Calculated properties

| crystal | space group | case | observed | theory | remark | calculated band gap [eV] |
|---|---|---|---|---|---|---|
| PtCu3Al | #44 | +3.38% shear deformation between [001] and [100] | - | DFT-HSE06 | - | 0.00 |
| CrPt12Sn3 | #123 | with the lattice vectors of CrNi12Sn3 | - | PBEsol+DMFT | - | 0.00 |
| Cr3N2 | #167 | - | - | DFT-PBEsol | - | 0.00 |
| NaIn4I5 | R-3m | +3.6% biaxial strain in the (0001) plane, other dimensions held | - | DFT-r2SCAN | - | 1.93 |
| SrCa7Ni4 | #1 | +3% (100) biaxial strain | - | HSE12s | - | 0.00 |
| GeSi5 | #21 | - | - | evGW0@r2SCAN | - | 1.04 |
| CaC2-II | - | with the lattice vectors of EuC2 | - | DFT-HSE06 | doubtful: the cell isn't fully relaxed | 3.65 |
| PdNb2Se6 | #12 | - | - | OFR2 | - | 0.00 |
| Ag8Zr | #139 | - | - | DFT-HSE06 | - | 0.00 |
| CaNbO2 | #166 | - | - | DFT-HSE06 | - | 0.00 |
| LaAgSeSO8 | P3m1 | -1.2% biaxial strain in the (0001) plane | - | HSEsol | - | 4.79 |
| La3NbO7 | #63 | +3.6% shear deformation between [001] and [100] | unstrained La3NbO7 (phase not stated): band gap 3.9 eV (powder) | DFT-HSE06 | - | 4.46 |